Computed values

Formula	Space group	Theory	Density [g/cm³]	Energy above competing phases [meV/atom]	Cohesive energy [eV/atom]	States at Fermi level [per eV per atom]
RuLa2	Pnma, No. 62	r²SCAN	7.51	-31	5.04	0.61